DFT results

tetragonal Rb4HCl3 (P4/mmm, tetragonal) by hybrid DFT (HSE06) → calculated band-gap energy 4.34 eV
monoclinic Ni8GeSi7 (Pm, monoclinic) by DFT (r2SCAN) → formation energy from the elements -0.44 eV atom⁻¹
trigonal Al4TeSe2S (P3m1, trigonal), biaxially strained by -1.5% in the (0001) plane by PBE0 → calculated direct band gap 2.760 eV
trigonal In2Ga5AlP8 (P3m1, trigonal) by GFN1-xTB (tight binding) → average volume per atom 23.1 Å3/atom
geikielite (MgTiO3) (R-3, rhombohedral) by DFT (PBE) → lowest zone-centre optic mode frequency (negative when imaginary) 213.6 1/cm
monoclinic Mg5CdO6 (C2/m, monoclinic), biaxially strained by -0.75% in the (001) plane by DFT (PBEsol) → conduction-band effective mass 0.32 m_0
trigonal ReSSe (P-3m1, trigonal) by MACE-MPA-0 (machine-learned potential) (remark: doubtful: it includes the strain energy of another functional's geometry) → formation energy from the elements -0.18 eV atom⁻¹
orthorhombic InGaPSb (Pmm2, orthorhombic) by DFT (PBE) → average volume per atom 28.1 Å3/atom
sederholmite (NiSe), at p = 7.5 GPa by DFT (r2SCAN) → lowest zone-centre optic mode frequency (negative when imaginary) 119.4 1/cm
orthorhombic MgNiF4 (Cmmm, orthorhombic) by PBE+U → average volume per atom 11.7 Å3/atom
trigonal CoIr2Si6 (P-3m1, trigonal), in the unit cell of CoNi2Si6 by DFT (PBEsol) → mean NN distance 2.266 Å, mean distance between the iridium site and the 8 closest atoms 2.353 Å
WMoN2 (P63/mmc), +1% uniaxial strain along [1-100] by DFT (PBEsol) → average volume per atom 9.9 Å3/atom